{"formula": "SnPtS4", "sg": "P2/m", "case": "sheet, 2 layers", "xc": "DFT-LDA", "IP [eV]": 6.26}
{"formula": "hexagonal ScInS3", "sg": "P6_3/mmc", "case": "(10-10) face, 14.4 Å film", "xc": "rev-vdW-DF2", "IP [eV]": 5.77}
{"formula": "rhombohedral AlNaSSe", "sg": "R3m", "case": "(11-20) face, 16.2 Å film", "xc": "DFT-LDA", "IP [eV]": 5.08}
{"formula": "tetragonal Ti2LaKO6", "sg": "I-42m", "case": "(100) face, 10.9 Å film", "xc": "r²SCAN+rVV10", "IP [eV]": 6.51}
{"formula": "trigonal HfSeS", "sg": "P3m1", "case": "nanosheet, 4 layers", "xc": "DFT-LDA", "remark": "doubtful", "IP [eV]": 5.78}
{"formula": "zinc-blende AlAs", "sg": "F-43m", "case": "(110) surface, 6.1 Å film", "xc": "DFT (PBE)", "IP [eV]": 5.36, "experiment": "AlAs (F-43m): ionisation energy = 6 eV"}
{"formula": "orthorhombic SiO2", "sg": "Pna2_1", "case": "(100) face, 12.7 Å film", "xc": "DFT (PBEsol)", "IP [eV]": 6.93, "experiment": "SiO2 (amorphous): ionisation energy = 9.4 eV"}
{"formula": "InAlP2", "sg": "Pmn21", "case": "(100) surface, 6.0 Å film", "xc": "HSE06 hybrid DFT", "IP [eV]": 5.96}